First-principles data

Compound & System & Functional & Remark & Result \\
\hline
dissociation of adsorbed CH3C(C)C(CH)(CH3)O into adsorbed CH3C(C)C(C)(CH3)O and H on Ru(0001) & - & RPBE//rev-vdW-DF2 & not checked against measurements & ΔrE for separately adsorbed species -0.34 eV \\
reaction Mo((CH3)3CN)2(N(CH3)2)* → Mo((CH3)3CN)(N(CH3)2)* + (CH3)3CN* on Mo(111) & - & rev-vdW-DF2 & this method puts whole depositions too far uphill & ΔrE for separately adsorbed species -0.59 eV \\
amorphous SiO2 with 4.1 OH per nm² & reaction O-H* + B2H6 → O-BH2* + BH3* + H2 (with further changes of bonds), 1.45 nm² cell & ωB97M-V//r²SCAN+rVV10 & not checked against measurements; one patch of a glass that a learned potential made; other bonds change too; the slab has a lower form & reaction energy from the separated reactants to the adsorbed products -0.11 eV; overall energy change of reaction from isolated reactants to isolated products -0.04 eV; byproduct desorption energy, E_des 0.07 eV \\